First-principles data

Crystal  System  Theory  Bader charge of the reacting Re atom at the transition state [e]  Bader charge of the reacting C atom at the transition state [e]  Bader charge of the reacting Cl atom at the transition state [e]
clean Re(0001) surface  etch step CCl4(g) → CCl3 (on 2 Re) + Cl (on 3 Re), where the CCl3 is held only through its Cl, with no bond from its C to the surface (CCl4 breaking its C-Cl bond), surface area of 1.05 nm² per cell  r²SCAN+rVV10  0.13  0.35  -0.36